DFT results

HSE06 predicts that the (100) surface of Rb2NiCl5 [I4mm] (10.5 Å film) has a computed bandgap energy of 1.7 eV.